Simulation summary

When a lanthanum–oxygen divacancy (V_La–V_O) in A-La2O3 (charge -2, spin 1/2, on the O site with 4 La at a mean 2.39 Å, about Cs symmetry, nucleus: La with 7 O at 2.36 to 2.75 Å, 5.51 Å from the atom with the most spin) is calculated with r²SCAN on HSE06 geometries (remark: the isotropic part lacks core polarization), the ¹³⁹La isotropic hyperfine coupling constant is 11.1 MHz and the ¹³⁹La dipolar hyperfine term A_dip (A∥ = A_iso + 2A_dip) is 0.28 MHz.